Computed values

monoclinic HfO2 (space group P21/c), Hg on Hf's site, charge -2; r2SCAN meta-GGA; Bader charge of Hf (mean over 4 atoms 3.5 Å from the defect's centre): 2.64 e; Bader charge of O (one atom 3.6 Å from the defect's centre): -1.29 e; Bader charge of Hf (one atom 3.9 Å from the defect's centre): 2.62 e; Bader charge of O (one atom 4.6 Å from the defect's centre): -1.35 e
Ru(0001), with a full layer of H in fcc hollows, Hf atom (in C11H24HfN3, which has no bond to the surface; bonded to 3 N and 5 C) of reacted HfCp(NMe2)3 (turned into C11H24HfN3 (with H from the slab, with no bond to the surface)), coverage 0.99 per nm²; r²SCAN on r²SCAN+rVV10 geometries (remark: other products may be lower); Bader charge of Hf (ground state): 2.25 e
amorphous HfO2 between TiN(001) electrodes with 5.2 more O per nm², Hf atom (bonded to 7 O at 2.06 to 2.34 Å and 1 N at 2.75 Å; bonded to the added N; 3.4 Å into the amorphous HfO2 from the electrode's outer plane) at N on O's site (2.1 Å into the amorphous HfO2 from the electrode's outer plane) in a stack; r2SCAN meta-GGA (remark: one small model of the interface; the stack has a lower, rebuilt form); Bader charge of Hf (ground state): 2.74 e; gain of electrons on the atom with a core hole (in the bands within about 1 eV of the Fermi level): 0.26
Ti3AlC(001)/monoclinic HfO2(001)/Ti3AlC(001), Hf atom (bonded to 5 O at 2.03 to 2.35 Å and 1 Al at 3.03 Å; bonded to the added O; 2.6 Å into the monoclinic HfO2(001) from the electrode's outer plane) at interstitial O (2.1 Å into the monoclinic HfO2(001) from the electrode's outer plane) in a stack; r2SCAN meta-GGA (remark: one small model of the interface; includes a wider rearrangement of the stack; the stack's own moments are left out); Bader charge of Hf (ground state): 2.35 e; gain of electrons on the atom with a core hole (in the bands within about 1 eV of the Fermi level): 0.58
monoclinic HfO2(001) between TaC(001) electrodes, Hf atom (bonded to 6 O at 1.96 to 2.25 Å; 3.5 Å into the monoclinic HfO2(001) from the electrode's outer plane) in a stack; r2SCAN meta-GGA (remark: one small model of the interface); Bader charge of Hf (ground state): 2.64 e
β-Si3N4 (0001) facet functionalized with NH2 at 6.0/nm² and NH at 6.0/nm², Hf atom (in C12H27HfO3; bonded to 3 O, and to 2 N of the surface) of the adsorbed product of the step N-H* + Hf(OtBu)4 → N-Hf(OtBu)3* + tBuOH, coverage 0.67 per nm²; r²SCAN on r²SCAN+rVV10 geometries (remark: the product may have lower forms); Bader charge of Hf (ground state): 2.54 e; Bader charge of Hf (with the core hole, counting its charge): 2.64 e; adsorbate's gain of Bader electrons with the core hole (which overstates the charge transfer): 0.34
dried a-SiO2 with strained, exposed Si atoms and 1.4 free OH groups per nm², Hf atom (bonded to 4 F, and to 3 O of the surface) of intact adsorbed HfF4, coverage 0.69 per nm²; r²SCAN on r²SCAN+rVV10 geometries (remark: one small patch, and a learned potential made the glass; the surface is metastable, as it has a lower form; partly dissociated, with a bond stretched by over 18%; at best metastable, as a reacted form is lower); Bader charge of Hf (ground state): 2.74 e; Bader charge of Hf (with the core hole, counting its charge): 2.97 e; adsorbate's gain of Bader electrons with the core hole (which overstates the charge transfer): 0.34
HfZrO4 (space group #7), interstitial nitrogen, polar orthorhombic phase, Hf and Zr in alternate (001) planes, charge -3, on the O site with 2 Zr at 2.04 to 2.16 Å and 1 Hf at 2.13 Å, atom: Hf with 6 O at 2.04 to 2.37 Å and 1 N at 2.07 Å, 2.1 Å from the defect; r2SCAN meta-GGA (remark: metastable, as the same atoms form a lower defect); Bader charge of Hf (ground state): 2.59 e; change in the Bader charge of Hf (from the perfect crystal): -0.07 e
monoclinic HfO2(010) between Mo(110) electrodes, Hf atom (bonded to 7 O at 2.05 to 2.23 Å; 5.1 Å into the monoclinic HfO2(010) from the electrode's outer plane) in a stack; r2SCAN meta-GGA (remark: one small model of the interface); Bader charge of Hf (ground state): 2.73 e
GaAs(110) (clean surface), Hf atom (bonded to 4 Cl, and to 2 As and Ga of the surface) of intact adsorbed HfCl4, coverage 0.74 per nm²; r²SCAN on r²SCAN+rVV10 geometries; Bader charge of Hf (ground state): 2.29 e
clean (100) surface of silicon with p(2×2) ordering of buckled dimers, Hf atom (bonded to 3 N and 5 C, and to Si of the surface) of intact adsorbed HfCp(NMe2)3, coverage 0.85 per nm²; r²SCAN on r²SCAN+rVV10 geometries (remark: partly dissociated, with a bond stretched by over 18%); Bader charge of Hf (ground state): 2.15 e
TiN(100) (clean surface), Hf atom (bonded to 4 F, and to N of the surface) of intact adsorbed HfF4, coverage 0.86 per nm²; r²SCAN on r²SCAN+rVV10 geometries; Bader charge of Hf (ground state): 2.48 e; Bader charge of Hf (with the core hole, counting its charge): 2.31 e; adsorbate's gain of Bader electrons with the core hole (which overstates the charge transfer): 1.07
hafnon (HfSiO4), nitrogen–vacancy defect pair (N_O–v_O), charge -1, atom: Hf with 1 N at 2.11 Å and 6 O at 2.14 to 2.29 Å, 2.1 Å from the defect; r2SCAN meta-GGA; Bader charge of Hf (ground state): 2.58 e; change in the Bader charge of Hf (from the perfect crystal): -0.16 e
pristine molybdenum (110) substrate, Hf atom (bonded to 4 F, and to Mo of the surface) of intact adsorbed HfF4, coverage 0.89 per nm²; r²SCAN on r²SCAN+rVV10 geometries; Bader charge of Hf (ground state): 2.23 e; Bader charge of Hf (with the core hole, counting its charge): 1.90 e; adsorbate's gain of Bader electrons with the core hole (which overstates the charge transfer): 1.19
metal-insulator-metal stack (amorphous HfO2, TaN(001) electrodes, O excess of 4.8 atoms/nm²), Hf atom (bonded to 5 O at 2.02 to 2.56 Å and 1 N at 2.29 Å; 2.6 Å into the amorphous HfO2 from the electrode's outer plane) in a stack; r2SCAN meta-GGA (remark: one small model of the interface; the stack has a lower, rebuilt form); Bader charge of Hf (ground state): 2.69 e; gain of electrons on the atom with a core hole (in the bands within about 1 eV of the Fermi level): 0.45
CuAl2 (space group #140), vacancy-mediated hafnium diffusion, on Al's site, paired with a vacancy of Al; r2SCAN meta-GGA; Bader charge of Hf (at the transition state): 1.27 e; magnetic moment of Hf (at the transition state): 0.0 μB; relaxation volume (at the transition state): -0.1 Å³; shortest Hf-Cu distance (at the transition state): 2.54 Å; shortest Hf-Al distance (at the transition state): 2.84 Å
Al (space group #225), substitutional Hf solute on the Al site at a coherent (111) twin boundary; r²SCAN (VASP); Bader charge of Hf (on the site nearest the fault plane): 0.6 e; shortest Hf-Al distance (on the site nearest the fault plane): 2.854 Å; displacement of Hf off its site (on the site nearest the fault plane): 0.00 Å; Bader charge of Hf (far from the fault): 0.6 e; shortest Hf-Al distance (far from the fault): 2.852 Å; displacement of Hf off its site (far from the fault): 0.00 Å
pristine CoSi2(111) terminated by a complete Si–Co–Si triple layer, Hf atom (bonded to 3 N and 5 C) of intact adsorbed HfCp(NMe2)3, coverage 0.91 per nm²; r²SCAN on r²SCAN+rVV10 geometries; Bader charge of Hf (ground state): 2.13 e; Bader charge of Hf (with the core hole, counting its charge): 1.74 e; adsorbate's gain of Bader electrons with the core hole (which overstates the charge transfer): 1.14